Calculated properties

Na2AuNbO2 (space group P-6m2) by DFT (r2SCAN) -> formation energy per atom -1.7 eV atom⁻¹
Tl$_{5}$Lu$_{3}$Y$_{2}$O$_{10}$ (space group C2/m) by HSE06+D3 -> formation energy per atom -2.5 eV atom⁻¹
MgHf2Al3 (space group P63/mmc) by DFT (PBE) -> formation energy per atom -0.3 eV atom⁻¹
Ag$_{2}$BaSiSe$_{4}$ (space group I-42m) by hybrid DFT (HSE06) -> formation energy per atom -0.9 eV atom⁻¹